Formula; Case; Functional; Remark; Result
pair of neutral He and Ti atoms in vacuum; lowest electronic state found, relative to the separate atoms; scalar-relativistic CCSD(T); not checked against measurements; "interaction energy at a separation of 1.2 Å 6.005 eV; interaction energy at a separation of 1.3 Å 3.951 eV; interaction energy at a separation of 1.4 Å 2.664 eV; interaction energy at a separation of 1.5 Å 1.872 eV; interaction energy at a separation of 1.6 Å 1.389 eV; interaction energy at a separation of 1.8 Å 0.910 eV"
an isolated pair of neutral O and Zn atoms; lowest electronic state found, relative to the separate atoms; scalar-relativistic MP2; not checked against measurements; "interaction energy at a separation of 0.9 Å 50.58 eV; interaction energy at a separation of 1 Å 28.99 eV; interaction energy at a separation of 1.1 Å 15.39 eV; interaction energy at a separation of 1.2 Å 7.135 eV; interaction energy at a separation of 1.3 Å 2.400 eV; interaction energy at a separation of 1.4 Å -0.197 eV"
an isolated pair of neutral F and La atoms; lowest electronic state found, relative to the separate atoms; scalar-relativistic ωB97M-V; not checked against measurements; "interaction energy at a separation of 1.2 Å 20.47 eV; interaction energy at a separation of 1.3 Å 10.00 eV; interaction energy at a separation of 1.4 Å 3.439 eV; interaction energy at a separation of 1.5 Å -0.785 eV; interaction energy at a separation of 1.6 Å -3.513 eV"
pair of neutral Fe and Ta atoms in vacuum; lowest electronic state found, relative to the separate atoms; scalar-relativistic r²SCAN; not checked against measurements; "interaction energy at a separation of 0.7 Å 672.5 eV; interaction energy at a separation of 0.8 Å 369.7 eV; interaction energy at a separation of 0.9 Å 208.4 eV"
pair of neutral Xe and Cs atoms in vacuum; lowest electronic state found, relative to the separate atoms; scalar-relativistic Hartree-Fock; not checked against measurements; "interaction energy at a separation of 0.8 Å 844.9 eV; interaction energy at a separation of 0.9 Å 554.5 eV; interaction energy at a separation of 1 Å 372.0 eV; interaction energy at a separation of 1.1 Å 258.6 eV; interaction energy at a separation of 1.2 Å 185.2 eV; interaction energy at a separation of 1.3 Å 135.3 eV"
pair of neutral Kr and Rb atoms in vacuum; lowest electronic state found, relative to the separate atoms; scalar-relativistic Hartree-Fock; not checked against measurements; "interaction energy at a separation of 2.2 Å 5.011 eV; interaction energy at a separation of 2.4 Å 2.722 eV; interaction energy at a separation of 2.6 Å 1.488 eV; interaction energy at a separation of 2.8 Å 0.831 eV; interaction energy at a separation of 3 Å 0.484 eV; interaction energy at a separation of 3.25 Å 0.269 eV"
pair of neutral Sr and La atoms in vacuum; lowest electronic state found, relative to the separate atoms; scalar-relativistic r²SCAN; "not checked against measurements; r2SCAN's free La atom has a configuration that isn't the lowest in CCSD(T)"; "interaction energy at a separation of 1.8 Å 14.26 eV; interaction energy at a separation of 2 Å 6.563 eV; interaction energy at a separation of 2.2 Å 2.835 eV; interaction energy at a separation of 2.4 Å 1.092 eV; interaction energy at a separation of 2.6 Å 0.236 eV; interaction energy at a separation of 2.8 Å -0.267 eV"
an isolated pair of neutral Zn and Zr atoms; lowest electronic state found, relative to the separate atoms; scalar-relativistic PBE0; not checked against measurements; "interaction energy at a separation of 0.7 Å 570.9 eV; interaction energy at a separation of 0.8 Å 330.9 eV; interaction energy at a separation of 0.9 Å 202.5 eV; interaction energy at a separation of 1 Å 128.6 eV; interaction energy at a separation of 1.1 Å 83.39 eV; interaction energy at a separation of 1.2 Å 54.74 eV"